Computed values

formula & symmetry & system & theory & remark & result \\
\hline
HfZrSi2O8 & C222, #21 & - & GGA-PBEsol & - & formation energy from the elements -2.99 eV/atom \\
Sb3B5As8 & Pm, #6 & - & GGA-PBE & - & formation energy from the elements 0.24 eV/atom \\
CsNi2P6O18 & C2/m, #12 & - & PBE+U & - & magnetic moment per atom 0.11 Bohr magnetons per atom \\
GaAl2P2As & Cm, #8 & +2% (001) biaxial strain & GGA-PBE & - & longest Ga–X distance (X = first-shell neighbor) 2.495 Å; strain along the (001) plane normal -0.816 % \\
CsYCd8 & C2/m, #12 & - & GGA-PBE & - & D_calc 5.641 g cm⁻³; mean nearest-neighbour (NN) spacing 3.028 Å; a 14.37 Å; lattice parameter b 4.971 Å; lattice constant c 9.481 Å; ∠(a, c) of the conventional cell 103.0 deg \\
Hg2TeS & R-3m, #166 & - & PET-OMat-S (machine-learned potential) & - & mean atomic volume 25.4 Å^3/atom \\
HfZr2TiO8 & C222, #21 & applied [010]–[100] shear of +4.5% & GGA-PBEsol & without LO-TO splitting & highest phonon wavenumber at q = 0 (without LO–TO splitting) 810 cm⁻¹ \\
RbCl3 & I4/mmm & - & GGA-PBEsol & doubtful & lattice constant c 11.84 Å \\
ZnSO4 & F-43m, #216 & - & GW (G0W0 from PBEsol) & - & theoretical Eg (direct) 7.979 eV \\
MoTe2 & - & two-dimensional crystal, uniaxially strained in-plane by +4.5%, normal to a shortest lattice vector & DFT-LDA & - & mean nearest-neighbour (NN) spacing 2.689 Å; vertical height h between the lowest and highest atoms 3.540 Å; minimum distance from Mo to its nearest neighbors 2.689 Å; longest Mo–X distance (X = first-shell neighbor) 2.721 Å; in-plane transverse strain -0.839 % \\
Mg4PdZn & C2/m & +1% uniaxial strain along [010] & SevenNet-l3i5 (machine-learned potential) & doubtful: it relaxed to a cell whose proportions differ from the given one's by over 8% & mean atomic volume 18.9 Å^3/atom \\
GeHg2SnO5 & P3m1 & - & PBE+D3 & - & average DOS within approximately ±0.2 eV of the Fermi level 0.155 states/eV per atom \\
MgB2F8 & P-3m1, #164 & - & PBE+D3(BJ) & - & electron band mass 0.64 mₑ \\
Y2Te2S & - & sheet & r²SCAN & - & EA 5.03 eV \\
WMoS4 & R3m, #160 & -1.2% (0001) biaxial strain & PBE+D3(BJ) & - & mean atomic volume 17.0 Å^3/atom \\
Zr2CO & P4/mmm, #123 & - & GGA-PBEsol & doubtful: it includes the strain energy of another functional's geometry & energy per atom referenced to the R-3m atomic arrangement 81.03 meV atom⁻¹ \\